Computed values

## AlAsN2Ti4 (P-6m2)
r2SCAN results
volume: 13.0 Å3/atom

## In4PdZr3 (P4/mmm)
r2SCAN results
CIELAB lightness L*: 74
color coordinate a*: 1
CIELAB yellow-blue coordinate b*: 0.00
C*ab: 1